r2SCAN+rVV10 gives a C atom (in C3H9Si; bonded to 3 H and Si; C-Si 1.86 Å; one of 2 alike) of the adsorbed product of the step SiMe3(NMe2) → SiMe3* + NMe2* on bare bixbyite In2O3(111) (coverage 0.56 per nm²) (remark: the product may have lower forms) a bonded C–H distance of 1.09 Å and a height z (z = 0 at the top heavy atom of the adsorbate-free surface) of 2.5 Å.
ωB97M-V/SMD//B3LYP-D4 with no outer waters gives the aqueous [MoO(HO2)(O2)2(H2O)]⁻ ion (roughly pentagonal bipyramidal, singlet, ligand bound by 5 O, protonated at O; ligand, in any protonation state: peroxide) a lowest Wiberg bond order from Mo to the ligand's O of 0.59, a highest Wiberg bond order from Mo to the ligand's O of 0.70, a Mo–oxo Wiberg bond index of 1.80 and a molybdenum–water Wiberg bond order (WBO) of 0.12.
HSE06 on r2SCAN geometries predicts that InGaZnO4 (R3m) with F on 6.25% of the O sites (3.1×10²¹ cm⁻³) (crystal with Ga and Zn in separate layers, periodic array of neutral dopants, site beside 1 Ga and 3 Zn, at the undoped r2SCAN lattice, site symmetry 3m, no spin-orbit coupling) (remark: not checked against measurements; another form is close in energy, and other methods may prefer it) has a Fermi energy measured from the bottom of the conduction band in the dopant-free host with as many added electrons and a uniform neutralizing background of 2.116 eV.
HSE06 predicts that a Br_C center in diamond (C) has a dNN(Br–C) at q = +3 of 1.83 Å, a Br dopant offset from the lattice site at q = +3 of 0.01 Å, a dNN(Br–C) at q = +2 of 1.82 Å, a Br dopant offset from the lattice site at q = +2 of 0.12 Å, a dNN(Br–C) at q = +1 of 1.83 Å and a Br dopant offset from the lattice site at q = +1 of 0.28 Å.
LDA predicts that monoclinic ZrO2, space group P21/c, with Y on 12.5% and W on 6.25% of cation sites (zero stress, one Zr26Y4W2O64 special quasirandom structure (SQS)) has a direction-averaged clamped-strain static permittivity of 20.3, a lowest eigenvalue of the clamped static dielectric tensor of 16.3, an ε2^S (static, ε1^S ≤ ε2^S ≤ ε3^S, principal values) of 21.3 and a largest eigenvalue of the static dielectric tensor at fixed strain of 23.3.
r2SCAN + Boltzmann transport gives CsCl-type RhAl with its (110) face coated by a thin layer of melt-quenched Si3N4 (layer loading 49 atoms per square nanometre, mean of 2 model structures, 100 Å² cell in plane) (remark: this method missed its lab check on pure metals; a learned potential made the layer; a wider cell would probably scatter more) a 1 − p, with p the Fuchs specularity parameter (0 for specular reflection) of 0.570, a ⟨Δρ·d⟩ per surface, average over current directions, thick film of 16.13 μΩ cm nm, an excess resistivity × film thickness per surface, thick-film limit, for current flow along [001] of 20.54 μΩ cm nm and an excess resistivity × film thickness per surface, thick-film limit, for current flow along [1-10] of 11.74 μΩ cm nm.
transition-state theory on r2SCAN+rVV10 gives the reaction [C4H10O3P]* + Mo(cht)(CO)3 → [C4H10O3P]Mo(cht)(CO)2* + CO (Mo(cht)(CO)3 = tricarbonyl(cycloheptatriene)molybdenum) at a full inhibitor layer of butylphosphonic acid (bound by BuPO3H2 → PC4H10O3* + ½ H2; 5.9 per nm²) on bare Mo(110) (1.54 nm² cell, gas at 10 Pa) (remark: not checked against measurements; from a constrained structure, not a true saddle; the final products' energy is unknown; with estimated vibrations) a log10 of the net rate per site in s⁻¹ at 150 °C, ignoring competing reactions of -83.4, a log10 of the net rate per site in s⁻¹ at 250 °C, ignoring competing reactions of -68.3 and a log10 of the net rate per site in s⁻¹ at 350 °C, ignoring competing reactions of -58.0.
DD-PBE0 on HSE06 geometries gives an Au_Si center in Si (charge +1, spin 1, about Cs symmetry, nucleus: Si with 4 Si at 2.34 to 2.36 Å, 3.88 Å from the atom with the most spin, mean of 2 alike) (remark: the ground state is unsure; the isotropic part lacks core polarization) an isotropic hyperfine interaction with the ²⁹Si nucleus of -4.56 MHz and a ²⁹Si anisotropic HFCC A_aniso (A∥ = A_iso + 2A_aniso) of -1.99 MHz.
r2SCAN-D4/SMD//B3LYP-D4 gives the aqueous cleavage of the Si-Ge bond of SiH(GeH3)(SiH3)-GeH3 (a cluster model of SiGe) by HF (3 further explicit waters, etchant at 1 mol/L, associative path) (remark: this method missed its lab check; the change with temperature is unreliable; ωB97M-V's barriers for Ge and SiGe are far above those from measured etch rates) a base-10 logarithm of the per-bond Eyring rate in s⁻¹ at 80 °C and an etchant concentration of 1 mol L⁻¹ of -4.3.
PBEsol + harmonic transition-state theory on rescaled r2SCAN geometries and vibrations gives F migration by the interstitial mechanism in W (Im-3m) (under 1 bar each of HF and H2, as if the solution stayed dilute and no compound formed) (remark: not checked against measurements) a log₁₀ of the permeability Φ (atoms m⁻¹ s⁻¹) at 100 °C of -63.8, a log₁₀ of the permeability Φ (atoms m⁻¹ s⁻¹) at 400 °C of -27.6 and a log₁₀ of the permeability Φ (atoms m⁻¹ s⁻¹) at 800 °C of -10.7.
HSE06 on r2SCAN+rVV10 geometries gives non-polar orthorhombic (Pbcn) HfO2 with Sc on 6.25% of the cation sites, compensating vacancies on 1.56% of the O sites and uncompensated vacancies on 1.56% of the O sites (zero stress, one Hf30Sc2O62 special quasirandom structure (SQS)) (remark: not checked against measurements) an offset of the highest occupied level from that of the polar Pca2_1 phase, aligned at the anions of -0.12 eV and a ΔE_CBM vs polar Pca21 phase (anion alignment) of -0.25 eV.
ωB97X-D3(BJ) predicts that the gas-phase reaction RuO4 + SiF(OH)(OSiH3)2 → RuO3(OSiF(OSiH3)2)(OH) (second reactant: a molecular model of a silanol beside a fluoride; surface modeled: silica) has an activation entropy ΔS‡ at 298 K and 1 bar for the singlet pathway from isolated reactants of -176.6 J/(mol K) and a zero-point vibrational energy contribution to the enthalpy of activation from separated reactants along the singlet path of -4.2 kJ mol⁻¹.
HSE06 on r2SCAN geometries predicts that an O atom (bonded to 2 In and 1 Ga; 2.96 Å from the defect) at an O vacancy (charge 0; the missing O was bonded to 1 In, 1 Ga and 1 Zn; nearest metals In at 1.7 Å, Ga at 1.7 Å, Zn at 2.4 Å, Ga at 3.0 Å and Zn at 3.7 Å) in amorphous InGaZnO4 of low density (4.75 g/cm³) (remark: such values missed their lab check; a learned potential made the glass) has a C_Q(¹⁷O) of 5.07 MHz.
ωB97M-V/SMD//B3LYP-D4 with 12 explicit outer waters gives the displacement of H2O from [In(H2O)6]³⁺ by C2H3N3 to form [In(C2H3N3)(H2O)5]³⁺ in aqueous solution (ligand, in any protonation state: 1,2,4-triazole) (remark: this method missed its lab check; the method's mean absolute error on like measurements is 1.8 log units; a structure keeps a stray imaginary mode) a log₁₀ K_bind (25 °C) of 2.1 and a ΔrG° at 25 °C of -11.8 kJ mol⁻¹.
ωB97M-V//ωB97X-D3(BJ) gives the gas-phase dissociation PMe2(NCO)⁺ → PMe2⁺ + NCO (remark: not checked against measurements) a dissociation energy D_0 of 3.46 eV.
PBEsol gives coherently strained V on Cu(110) (remark: the same calculation in r2SCAN+rVV10 missed its lab check on wetting; a layer relaxed to another structure in this method) an energy per atom to add ML 3, referenced to strain-free bulk metal of 0.18 eV.
r2SCAN with HSE06 band edges predicts that a Hf_Ga center in GaN (dopant-favourable growth limit, (Δμ_Hf, Δμ_Ga) = (-2.63, 0) eV with respect to the elements) (remark: not checked against measurements) has a defect formation energy of the +1 charge state for EF at the valence band edge of -1.14 eV and a midgap formation energy of 0.47 eV.
r2SCAN gives H on O's site in a stack of monoclinic ZrO2(010) between TiN(001) electrodes with 5.5 more O per nm² (2.0 Å from the electrode's outer plane at interface 1, at a site bonded to 1 Ti + 2 Zr, 9.2×10¹³ per cm²) (remark: one site in one model; the defect moves or rebonds away from this site; includes another atom's leaving its site; includes a wider rearrangement of the stack; only its sign was checked against measurements) a change in the barrier to electrons at the gate electrode (positive when the effective work function goes up) of -0.07 eV.
rev-vdW-DF2 predicts that As_Ir in the first atomic plane of stepped Ir(211) has a vertical offset of As above the highest atoms of the clean substrate of 0.06 Å, an As off-centering distance of 0.09 Å, a distance from the arsenic atom to its nearest iridium neighbor of 2.67 Å, a QTAIM charge of As of 0.19 e and a largest host-lattice atomic displacement u_max of 0.09 Å.
transition-state theory on RPBE//r2SCAN+rVV10 predicts that the etch step (*O)3Si(SH) + HCl(g) → (*O)2SiCl(SH) + *OH (HCl breaking the Si-O back bond) on α-cristobalite SiO2(101) surface with 4.9 single silanols/nm² (1.63 nm² supercell) (remark: r2SCAN+rVV10 missed its lab check on barriers) has a log₁₀[r(1 Torr, 25 °C)/s⁻¹] for reaction from the gas phase (r per free site) of -28.7, a log₁₀[r(1 Torr, 250 °C)/s⁻¹] for reaction from the gas phase (r per free site) of -15.4 and a log₁₀[r(1 Torr, 600 °C)/s⁻¹] for reaction from the gas phase (r per free site) of -8.2.
PBEsol on rescaled r2SCAN geometries gives a free-standing 0.62 nm diameter [111] nanowire of ZrN (Fm-3m) (20 atoms per repeat, as Zr10N10) a broadened density of states at the Fermi level (EF in the band gap) of 0.191 states/(eV atom).
optB88-vdW//rev-vdW-DF2 predicts that the (001) Al2Cu surface (I4/mcm, no. 140) (outer planes as cut: Cu2/Al4/Cu2/Al4 at depths of 0.0/1.2/2.4/3.7 Å, axes: 6.0 × 6.0 × 4.9 Å) (remark: not checked against measurements) has an E_surf (at mid-range chemical potentials) of 1.76 J m⁻².
RPBE//rev-vdW-DF2 gives an adlayer of atomic Co on Co/Si-terminated CoSi(100) (1.17 nm² cell) (remark: not checked against measurements; the surface itself rearranges; lies above a mixture of thinner and denser layers in rev-vdW-DF2) an adsorbate formation energy averaged over the layer, 5.1 nm⁻², taking Co(s) as the zero of energy for Co of 0.67 eV.
LAK on r2SCAN geometries gives an In atom (bonded to 5 O; 3.54 Å from the defect) at interstitial H (charge -1; as a hydroxyl; nearest metals Zn at 2.4 Å, Zn at 2.5 Å, In at 2.5 Å, In at 2.9 Å and In at 3.3 Å) in amorphous oxide with a metal composition of In:Ga:Zn = 5:1:3 (remark: such values missed their lab check, which had only other elements; a learned potential made the glass; it may ionize in a larger cell; metals trap two of the electrons, and in HSE06 such forms are almost never as stable as charge +1; includes a lasting rearrangement of the glass) an indium-115 quadrupolar coupling C_Q of 214 MHz.
r2SCAN gives an O atom (bonded to 2 In, 1 Ga and 1 Zn; 3.94 Å from the defect) at an O vacancy holding one H (charge +1; as H on metal; the missing O was bonded to 3 In; nearest metals In at 2.1 Å, In at 2.1 Å, In at 2.1 Å, Ga at 3.5 Å and In at 3.8 Å) in amorphous In-Ga-Zn oxide (In:Ga:Zn = 3:1:1) (remark: such values missed their lab check; a learned potential made the glass) a C_Q(¹⁷O) of -2.65 MHz and a quadrupolar asymmetry parameter ηQ of 0.71.
optB88-vdW//r2SCAN+rVV10 gives tetrakis(dimethylamido)hafnium adsorbed on a full inhibitor layer of acetic acid (bound by AcOH + NH2* → C2H3O2* + NH3; 4.3 per nm²) on amorphous Si3N4, surface groups: 4.3 NH2/nm² + 4.3 NH/nm² (1.16 nm² surface unit cell) (remark: not checked against measurements; one patch of a glass that a learned potential made; the slab has a lower form) a molecular adsorption energy, E(surface + molecule) − E(surface) − E(molecule) of -1.09 eV.
transition-state theory on optB88-vdW//r2SCAN+rVV10 gives the reaction Mo(C6H6)2 → C12H11Mo* + H* (by C-H scission, on the surface's metal atoms) at a full inhibitor layer of acetic acid (bound by AcOH → C2H3O2* + ½ H2; 5.6 per nm²) on clean TiN(100) (1.78 nm² periodic slab, gas held at 10 Pa) (remark: not checked against measurements; from a constrained structure, not a true saddle; with estimated vibrations) a log10 k_fwd (k_fwd in s⁻¹, adsorbed reactant) at 250 °C of -30.0.
r2SCAN predicts that an In atom (bonded to 6 O; to 5 O without the defect; 2.47 Å from the defect) at interstitial H (charge -1; as a hydroxyl; nearest metals Zn at 2.4 Å, In at 2.5 Å, Zn at 2.6 Å, In at 2.6 Å and Zn at 2.8 Å) in amorphous In-Zn oxide (In:Zn = 1:3) (remark: not checked against measurements; a learned potential made the glass; metals trap two of the electrons, and in HSE06 such forms are almost never as stable as charge +1; includes a lasting rearrangement of the glass; without the cell's charged background, about 0.2 eV higher per unit of positive charge; with the core hole its sign may differ) has an In 1s XPS binding energy shift (initial-state approximation) referenced to the mean of all In sites in the defect-free film of -0.05 eV and an initial-state contribution to the In 1s binding energy shift, referenced to the same atom with no defect present of 0.26 eV.
HSE06 predicts that hydrogen interstitial (H_i) in amorphous In-Zn oxide with In:Zn = 1:1 (remark: a learned potential made the glass; not checked against measurements; some of its traps are shallow in r2SCAN, and may ionise in a larger cell) has a standard deviation over sites of the energy difference ΔE (hydroxyl adjacent to two trapped electrons minus hydride) at charge -1 of 0.54 eV.
harmonic transition-state theory on rev-vdW-DF2 gives the reaction Al(C2H5)2(Cp)* → Al(C2H5)2* + (Cp)* on Al/Co-terminated CoAl(110) (remark: this method missed its lab check on barriers; the program warned about an electronic state; no saddle was found on the path) a lg(k_fwd/s⁻¹) at 200 °C of 9.2, a lg(k_fwd/s⁻¹) at 300 °C of 10.3, a lg(k_fwd/s⁻¹) at 400 °C of 11.1, a lg(k_rev/s⁻¹) at 300 °C, site-normalised, unit coverages of 11.4 and a log10 of the reactive sticking probability at 300 °C of 0.0.
binary-encounter-Bethe (BEB) theory on Hartree-Fock orbitals with an ωB97M-V threshold gives gaseous AlCl2(dmae) (name: dichloro(2-dimethylaminoethoxo)aluminium) (remark: not checked against measurements) a total electron-impact ionization cross section at 70 eV of 21.3 Å², a total electron-impact ionization cross section at 100 eV of 20.9 Å², a total electron-impact ionization cross section at 200 eV of 16.7 Å², a total electron-impact ionization cross section at 500 eV of 9.86 Å² and a total electron-impact ionization cross section at 1000 eV of 5.98 Å².
PBEsol predicts that vanadium hopping between interstitial positions in AlN (path: the lowest for long-range travel within one plane, charge +2) (remark: depends on the cell's size; not checked against measurements) has a migration barrier of 2.62 eV.